{"formula": "tetragonal TlInTe2", "sg": "I4/mcm", "case": "+3% shear strain between [100] and [001]", "xc": "DFT-PBEsol", "CBM effective mass [m_0]": 0.17}
{"formula": "Ge4SSe3", "sg": "Pm", "xc": "rev-vdW-DF2", "CBM effective mass [m_0]": 0.24}
{"formula": "Hf3Si3N8", "sg": "R3", "xc": "DFT-PBEsol", "CBM effective mass [m_0]": 0.99}
{"formula": "NaSc2FeO6", "sg": "R-3", "xc": "DFT (LDA)", "remark": "doubtful", "CBM effective mass [m_0]": 2.67}
{"formula": "PbGeSSe", "sg": "Pmn21", "case": "+4.5% shear strain between [001] and [100]", "xc": "RPBE", "CBM effective mass [m_0]": 0.28}
{"formula": "rhombohedral potassium niobium oxide", "case": "+1.6% biaxial strain in the (0001) plane, other dimensions held", "xc": "DFT-PBE", "CBM effective mass [m_0]": 1.38}
{"formula": "LiAg3H4F8", "sg": "R-3m", "case": "at 1.5 GPa", "xc": "DFT (LDA)", "CBM effective mass [m_0]": 0.59}
{"formula": "scandium orthophosphate (ScPO4)", "sg": "I-4", "xc": "DFT-PBEsol", "remark": "doubtful", "CBM effective mass [m_0]": 5.46}
{"formula": "Pb3HfTi2O9", "sg": "Cmmm", "case": "at 4 GPa", "xc": "BLYP", "remark": "doubtful", "CBM effective mass [m_0]": 0.78}
{"formula": "Cs2LiVS4", "sg": "Fddd", "case": "+2.4% uniaxial strain along [010], other dimensions held", "xc": "DFT (LDA)", "CBM effective mass [m_0]": 1.36}
{"formula": "SnSi2", "sg": "Imm2", "xc": "DFT-PBE", "remark": "doubtful: the gap is so narrow that the bands may be inverted", "CBM effective mass [m_0]": 0.23}
{"formula": "Sn4Se5S3", "sg": "Cm", "case": "+2% biaxial strain in the (010) plane, other dimensions held", "xc": "LAK", "CBM effective mass [m_0]": 0.37}
{"formula": "ilmenite-type LiAsO3", "sg": "R-3", "xc": "DFT-r2SCAN", "CBM effective mass [m_0]": 0.54}
{"formula": "Ca2TiSnO6", "sg": "Pmm2", "xc": "DFT-PBE", "remark": "doubtful", "CBM effective mass [m_0]": 0.71}
{"formula": "InScO3", "sg": "P3m1", "case": "-2.4% biaxial strain in the (11-20) plane", "xc": "GLLB-SC", "CBM effective mass [m_0]": 0.41}
{"formula": "CsRbSnFI5", "sg": "Imm2", "xc": "DFT-PBEsol", "CBM effective mass [m_0]": 0.22}
{"formula": "Zn2SnGeO6", "sg": "R3", "case": "-0.75% biaxial strain in the (0001) plane", "xc": "DFT-PBE", "CBM effective mass [m_0]": 0.19}
{"formula": "MgZnIn4O8", "sg": "F-43m", "xc": "DFT-r2SCAN", "CBM effective mass [m_0]": 0.23}
{"formula": "Sc2InN3", "sg": "Immm", "case": "-2.4% uniaxial strain along [100]", "xc": "DFT-PBE", "CBM effective mass [m_0]": 0.41}
{"formula": "TlO4Cl", "sg": "F-43m", "case": "+1.5% biaxial strain in the (001) plane", "xc": "DFT (LDA)", "CBM effective mass [m_0]": 0.75}
{"formula": "Y2TaSbO8", "sg": "Cm", "xc": "DFT-PBE", "remark": "doubtful", "CBM effective mass [m_0]": 1.53}
{"formula": "SnSi4C5", "sg": "I-4m2", "case": "+3% biaxial strain in the (100) plane, other dimensions held", "xc": "DFT-PBEsol", "CBM effective mass [m_0]": 0.30}
{"formula": "Ba2ZrSnO6", "sg": "Fm-3m", "case": "on the lattice of Ba2TiSnO6", "xc": "mBJ", "CBM effective mass [m_0]": 1.28}
{"formula": "CsLuSn2O6", "sg": "I-42m", "xc": "DFT-PBEsol", "CBM effective mass [m_0]": 0.23}